First-principles data

formula, symmetry, theory, remark, result
tetragonal MgZr2Rh5B2, "P4/mbm, No. 127", DFT (r2SCAN), -, mean Bader charge (Mg) 1.58 e; mean Bader charge (Zr) 1.75 e; mean Bader charge (Rh) -0.96 e; mean Bader charge (B) -0.15 e
monoclinic KWO(P2O7), "P21/c, No. 14", r2SCAN+U, -, formation energy -2.43 eV per atom
Mg4Ir3Cu, I4/mmm, DFT (r2SCAN), -, elastic constant (C11) 244 GPa; elastic constant (C12) 48.5 GPa; elastic constant (C13) 112 GPa; elastic constant (C33) 181 GPa; elastic constant (C44) 93.5 GPa; elastic constant (C66) 28.0 GPa
C10H16N6O6, P21/c, hybrid DFT (HSE06), -, theoretical band gap 5.34 eV
monoclinic CuPd2Cl6, "C2/c, No. 15", r2SCAN+U+rVV10, -, energy above hull 60 meV/atom; density 4.03 g/cm³
monoclinic RbKPoSe4, "Cm, No. 8", r2SCAN+rVV10, -, distance to the next valence band 0.65 eV
monoclinic Hg2GaCl, "P21/m, No. 11", r2SCAN+rVV10, -, nearest neighbours (Ga–Cl) 2.59 Å; nearest neighbours (Hg–Hg) 2.99 Å
hexagonal TiNi4Rh, "P6/mmm, No. 191", DFT (r2SCAN), -, mean spins with what they induce (Ni) 0.36 μB
monoclinic BiSb7Te12, "C2/m, No. 12", r2SCAN+rVV10, -, elastic constant (C44) 20.6 GPa; elastic constant (C55) 20.6 GPa; elastic constant (C66) 28.2 GPa; elastic constant (C15) -10.7 GPa; elastic constant (C25) 10.7 GPa; elastic constant (C35) 0.0 GPa
cubic La21Mn8Si7C12, "Fm-3m, No. 225", DFT (r2SCAN), "metallic, and in good metals electrons carry most of the heat", bulk over shear modulus 1.63; longitudinal sound speed 4.57 km/s; transverse sound speed 2.66 km/s; mean sound speed 2.95 km/s; Debye temperature 313 K; minimum lattice thermal conductivity 0.70 W/(m K)
Mg6AuGa5, Cmmm, DFT (r2SCAN), -, theoretical band gap with spin-orbit coupling 0.00 eV
trigonal K3As2Br6Cl3, "P-3m1, No. 164", r2SCAN+SOC, -, valence spin splitting 0.00 meV; valence spin splitting coefficient α 0.00 eV Å; conduction spin splitting 0.00 meV; conduction spin splitting coefficient α 0.00 eV Å
orthorhombic UNiRuPt, "Pmmm, No. 47", DFT (r2SCAN), -, permittivity at 633 nm (ε1) 17; permittivity at 633 nm (ε2) 29
tetragonal AgAlSiSe4, "I-4, No. 82", r2SCAN+rVV10, -, formation energy -0.62 eV per atom
monoclinic La2NiRu, "P21/m, No. 11", DFT (r2SCAN), -, resistivity times mean free path along worst axis 60.9 ×10⁻¹⁶ Ω m²
cubic Fr2NaCrCl6, "Fm-3m, No. 225", r2SCAN+U+rVV10, -, "sizes of spin moments (with spin-orbit coupling, Cr) 2.75 μB"
orthorhombic Rb2CuClF3, "Aea2, No. 41", DFT (r2SCAN), -, mean electron effective mass 17.00 electron masses
Cu3Ag, C2/m, DFT (r2SCAN), -, absorption of a small sphere in water (400 to 700 nm) 31 μm²/μm³; absorption of a small sphere in water (700 to 1350 nm) 0.87 μm²/μm³
trigonal Pb2Bi2Se2S3, "P-3m1, No. 164", r2SCAN+rVV10, -, electron density of states mass 0.23 m_e; effective density of conduction states at 300 K 2.8e+18 per cm³; distance to the next conduction band 0.54 eV; hole mass 0.31 m_e; hole density of states mass 0.30 m_e; effective density of valence states at 300 K 4.1e+18 per cm³
MgMoTeO6, P21212, r2SCAN+rVV10, -, energy above hull 11 meV/atom; cohesive energy 5.10 eV/atom; density 4.91 g/cm³; formation energy with spin-orbit coupling -2.042 eV/atom
tetragonal NiPt6Cu, "P4/mmm, No. 123", DFT (r2SCAN), -, plasma frequency 4.97 eV; rms Fermi velocity 3.92 ×10⁵ m/s; resistivity times mean free path 8.62 ×10⁻¹⁶ Ω m²; lowest plasma frequency 4.81 eV; highest plasma frequency 5.04 eV; resistivity times mean free path along best axis 8.47 ×10⁻¹⁶ Ω m²
orthorhombic BaSn2O3, "Pnna, No. 52", DFT (r2SCAN), -, electron mass (along a) 0.41 m_e; electron mass (along c) 0.54 m_e; electron mass (along b) 22 m_e
orthorhombic K4BaV2S8, "Ibam, No. 72", r2SCAN+rVV10, -, gap slope with pressure -61.4 meV/GPa; theoretical gap slope with log volume 1.55 eV; theoretical least direct gap slope with log volume 1.49 eV; hydrostatic bulk modulus 25.3 GPa
orthorhombic Ca3Ag7Ge4, "Imm2, No. 44", DFT (r2SCAN), -, states at the Fermi level per eV per atom of its element (Ca 3d) 0.28; states at the Fermi level per eV per atom of its element (Ag 4d) 0.048; states at the Fermi level per eV per atom of its element (Ge 4s) 0.035; states at the Fermi level per eV per atom of its element (Ge 4p) 0.38
Ag3Cl2F, Cmc21, r2SCAN shifted to the HSE06 gap, -, theoretical onset above band gap 0.89 eV; onset of direct absorption at 10 per μm 4.25 eV; direct absorption at 589 nm 0.00 per μm; efficiency of an ideal solar cell 0.5 μm thick by direct absorption 6.7 %
monoclinic Ba2Ti3Ta4O18, "P21/c, No. 14", DFT (r2SCAN), -, mean Bader basin volume (Ba) 23.4 Å³; mean Bader basin volume (Ti) 7.0 Å³; mean Bader basin volume (Ta) 9.0 Å³; mean Bader basin volume (O) 13.3 Å³
rhombohedral CaNi3(CO3)4, "R32, No. 155", r2SCAN+U, -, gap slope with pressure 15.6 meV/GPa; theoretical gap slope with log volume -1.90 eV; log moment slope with log volume 0.00; hydrostatic bulk modulus 122 GPa
triclinic C9H7CrNO3, "P-1, No. 2", r2SCAN+rVV10 shifted to the HSE06 gap, -, onset of direct absorption at 1 per μm 4.08 eV; theoretical onset above band gap 0.04 eV; onset of direct absorption at 10 per μm 4.13 eV; direct absorption at 589 nm 0.00 per μm; efficiency of an ideal solar cell 0.5 μm thick by direct absorption 0.0 %
tetragonal HfCo4Al3, "P4/mmm, No. 123", DFT (r2SCAN), -, volume 12.6 Å³ per atom
hexagonal Hf3Pd2PtAl3, "P-6, No. 174", DFT (r2SCAN), -, volume 17.3 Å³ per atom
rhombohedral RbLaIn2Cl6, "R3, No. 146", r2SCAN+rVV10, -, "band centre from the valence band top (filled shells, In 5s) -1.87 eV; electrons per atom (filled shells, In 5p) 0.8; electrons per atom (filled shells, Cl 3p) 5.5; band centre from the valence band top (filled shells, Cl 3p) -2.44 eV"
orthorhombic Li2Ba4Cd3P6, "Cmcm, No. 63", r2SCAN+rVV10, -, electron density of states mass 1.0 m_e; effective density of conduction states at 300 K 2.6e+19 per cm³; distance to the next conduction band 0.01 eV; hole mass 0.60 m_e; hole density of states mass 1.2 m_e; effective density of valence states at 300 K 3.5e+19 per cm³